DFT results

Formula & Symmetry & Method & Result \\
\hline
Rb$_{2}$K$_{2}$BeP$_{2}$ & R$\bar{3}$m & r²SCAN+rVV10 & electrons per atom (filled shells, Rb 4p) 6.0; band centre from the valence band top (filled shells, Rb 4p) -11.71 eV; electrons per atom (filled shells, K 3p) 6.0; band centre from the valence band top (filled shells, K 3p) -14.49 eV; electrons per atom (filled shells, P 3p) 4.5; band centre from the valence band top (filled shells, P 3p) -0.93 eV \\
VMnSb & F$\bar{4}$3m & r²SCAN & electrons per atom (filled shells, V 3d) 3.9; band centre from the Fermi level (filled shells, V 3d) -1.67 eV; electrons per atom (filled shells, Mn 3d) 5.8; band centre from the Fermi level (filled shells, Mn 3d) -2.76 eV; electrons per atom (filled shells, Sb 5s) 1.6; band centre from the Fermi level (filled shells, Sb 5s) -10.28 eV \\